{"compound": "gas-phase reaction dmbd → CH3C(CH2)C(CH2)CH2 + H", "system": "dmbd: 2,3-dimethylbutadiene", "method": "a collision-limit estimate on ωB97M(2)//PBE0-D3(BJ) with Lindemann falloff", "remark": "not checked against measurements", "log10 of the upper limit to the rate constant in s⁻¹ at 300 °C in 100 Pa of N2": -17.3}
{"compound": "gas-phase reaction WO2Cl2 → WO2Cl + Cl", "method": "a collision-limit estimate on ωB97M-V//PBE0-D3(BJ) with Lindemann falloff", "remark": "not checked against measurements", "log10 of the upper limit to the rate constant in s⁻¹ at 300 °C in 100 Pa of N2": -23.5}
{"compound": "gas-phase reaction Al(CH2CHCH2)(C2H5)2 → AlH(CH2CHCH2)(C2H5) + C2H4", "method": "transition-state theory on r²SCAN-D4//PBE0-D3(BJ) with Lindemann falloff", "remark": "the same calculation in ωB97M-V missed its lab check on main-group rates; a bond opens before this saddle, over an unknown barrier", "log10 of the upper limit to the rate constant in s⁻¹ at 300 °C in 100 Pa of N2": 1.1}
{"compound": "gas-phase reaction CH3CH(CH3)NHCCH → CH3CHNHCCH + CH3", "method": "a collision-limit estimate on CCSD(T)//PBE0-D3(BJ) with Lindemann falloff", "remark": "not checked against measurements", "log10 of the upper limit to the rate constant in s⁻¹ at 300 °C in 100 Pa of N2": -12.5}
{"compound": "gas-phase reaction MoOCl3 → MoCl3 + O", "method": "a collision-limit estimate on PBE0-D3(BJ) with Lindemann falloff", "remark": "not checked against measurements", "log10 of the upper limit to the rate constant in s⁻¹ at 300 °C in 100 Pa of N2": -34.9}
{"compound": "gas-phase reaction MeCpH → MeCp + H", "system": "MeCpH: 1-methylcyclopentadiene", "method": "a collision-limit estimate on r²SCAN-D4//PBE0-D3(BJ) with Lindemann falloff", "remark": "not checked against measurements", "log10 of the upper limit to the rate constant in s⁻¹ at 300 °C in 100 Pa of N2": -11.8}
{"compound": "gas-phase reaction CH2CHCHCH2 → CH2CHCCH2 + H", "method": "a collision-limit estimate on ωB97M(2)//PBE0-D3(BJ) with Lindemann falloff", "remark": "not checked against measurements", "log10 of the upper limit to the rate constant in s⁻¹ at 300 °C in 100 Pa of N2": -21.0}
{"compound": "gas-phase reaction AlH2(EtCp) → AlH2(CH3) + cyclo[C(CH2)CHCHCHCH]", "method": "transition-state theory on ωB97M(2)//PBE0-D3(BJ) with Lindemann falloff", "remark": "the same calculation in ωB97M-V missed its lab check on main-group rates; a bond opens before this saddle, over an unknown barrier", "log10 of the upper limit to the rate constant in s⁻¹ at 300 °C in 100 Pa of N2": -6.6}